Computed values

When Ge substituting for Ti (6-fold site) in TiO (P-62m) (1 in 18) is calculated with GFN1-xTB (tight binding), the N(E) within ~0.4 eV of EF is 1.308 states/eV per atom.
When RhNi5Cu6 (P2/m) is calculated with r²SCAN, the N(E) within ~0.4 eV of EF is 1.097 states/eV per atom, the spin polarization near the Fermi level is -55.38 % and the largest local magnetic moment (spin contribution) is 0.601 μB.
When a gold substitutional on palladium in PdSn4 (C2/m) (1-in-6 replacement) is calculated with rev-vdW-DF2, the N(E) within ~0.4 eV of EF is 0.442 states/eV per atom.
When Ba3ScTa2O9 (P-3m1) is calculated with DFT-LDA, the N(E) within ~0.4 eV of EF is 0.186 states/eV per atom.
When Ba2Mg6Si2Ge (Amm2) is calculated with GGA-PBEsol, the N(E) within ~0.4 eV of EF is 0.397 states/eV per atom and the mixing energy relative to Ba2Mg6Ge3 and Ba2Mg6Si3 in the P-62m structure is -0.021 meV/atom.
We ran HSEsol on a cadmium substitutional on calcium in CaSi2 (calcium disilicide) (I41/amd) (1-in-18 replacement) and found that its N(E) within ~0.4 eV of EF is 0.249 states/eV per atom.
We ran GGA-PBEsol on a neutral tantalum monovacancy in TaRuP (Pnma) (supercell of 24 atoms) and found that its N(E) within ~0.4 eV of EF is 0.505 states/eV per atom.
We ran GGA-PBEsol on neutral antisite silicon on the rhodium sublattice in NbRhSi (Pnma) (supercell of 24 atoms) and found that its N(E) within ~0.4 eV of EF is 0.480 states/eV per atom.
When Nb6MoRu (Pm-3) is calculated with AM05, the N(E) within ~0.4 eV of EF is 1.002 states/eV per atom.
We ran HSE12 on Co2Hf3Ge4 (C2/m) (remark: doubtful: a missing or small moment may come from starting with too little spin, or none) and found that its N(E) within ~0.4 eV of EF is 0.319 states/eV per atom.
We ran HSE12 on CoAl2 (P4/mmm) and found that its N(E) within ~0.4 eV of EF is 0.240 states/eV per atom.
When neutral nitrogen at an interstitial site in SrMg8Zn4 (I4/mmm) (supercell of 52 atoms) is calculated with HSE, the N(E) within ~0.4 eV of EF is 0.332 states/eV per atom.